Calculated properties

Ru [P63/mmc], in compression along [2-1-10], other stresses relaxed
functional: DFT (r2SCAN)
remark: past the first instability in r2SCAN
lowest phonon frequency (over a small supercell's wavevectors without the translations, negative if imaginary, at 14% compressive strain): -1.88 THz
lowest phonon frequency (over a small supercell's wavevectors without the translations, negative if imaginary, at 15.3% compressive strain): -3.06 THz

Pca2_1 ZrO2:(Y,Si) with 6.25% Y and 3.12% Si on the cation sublattice and 1.56% charge-compensating V_O on the O sublattice, stress-free, one quasi-random Zr29Y2SiO63 cell, single domain, axis 1 the long one and 3 along the polarization as counted from fluorite
functional: DFT-PBEsol
remark: not checked against measurements; functionals disagree widely
piezoelectric constant e33: -0.64 C/m²

amorphous InGaZnO4, O atom (bonded to 1 In, 1 Ga and 2 Zn; to 1 In, 2 Ga and 1 Zn without the defect; 3.52 Å from the defect) at an O vacancy holding two H (charge +2; as one H on metal and a hydroxyl; the missing O was bonded to 2 In and 1 Zn; nearest metals In at 2.0 Å, In at 2.3 Å, Zn at 2.7 Å, Ga at 3.4 Å and Ga at 3.6 Å)
functional: DFT (r2SCAN)
remark: not checked against measurements; a learned potential made the glass; the structure isn't a minimum in HSE06; without the cell's charged background, about 0.2 eV higher per unit of positive charge; with the core hole its sign may differ
initial-state O 1s binding-energy shift (relative to its element's mean in the defect-free film): -0.34 eV
initial-state O 1s binding-energy shift (relative to the same atom without the defect): -0.09 eV

gallium impurity at the CSL Σ5 (310)[001] symmetric tilt boundary in fcc silver, one solute atom per 1.07 nm²
functional: DFT-PBEsol
remark: the same calculation in r2SCAN missed its lab check
segregation energy from a substitutional site in bulk Ag (negative if bound) (most stable site): -0.32 eV

zinc-blende Ge0.5Si0.5, Ta at an interstitial site, with the pure elements as reservoirs
functional: rev-vdW-DF2 with HSE06 band edges
remark: a lower state may be missing; not checked against measurements
formation energy with Fermi level in mid gap: 3.42 eV
most stable charge with Fermi level in mid gap: 0.00 e

stack of MoS2, WS2 and WS2 (bottom to top) in AbA BcB CbC stacking, sites lettered from the bottom, anions in capitals, strained to a common lattice
functional: rev-vdW-DF2
remark: not checked against measurements
lattice constant: 3.168 Å
interlayer binding energy (per interface): 22.60 meV/Å²
electrostatic potential step (vacuum above minus below): -25.6 mV
out-of-plane 2D polarization (positive upward): -0.227 pC/m

gas-phase reaction WCl5 + SiH(OSiH3)3 → WHCl4 + SiCl(OSiH3)3, second reactant: a molecular model of a hydride; surface modeled: silica
functional: ωB97M-V//ωB97X-D3(BJ)
remark: not checked against measurements; strong spin-orbit coupling is left out
reaction enthalpy at 298 K: -26.4 kJ/mol
Gibbs energy of reaction at 100 °C and 1 bar: -40.9 kJ/mol
Gibbs energy of reaction at 200 °C and 1 bar: -44.2 kJ/mol
Gibbs energy of reaction at 300 °C and 1 bar: -47.3 kJ/mol
Gibbs energy of reaction at 400 °C and 1 bar: -50.3 kJ/mol

Al2Y [Fd-3m], r2SCAN structure
functional: r2SCAN + spin-orbit coupling
mean Fermi velocity: 4.95 ×10⁵ m/s